## interstitial H at the Σ5 (310)[001] symmetric tilt grain boundary in rock-salt TiN, A = 0.57 nm² per solute
RPBE results
remark: not checked against measurements
interstitial segregation energy from bulk TiN at the lowest-energy segregation site (negative if exothermic): -2.32 eV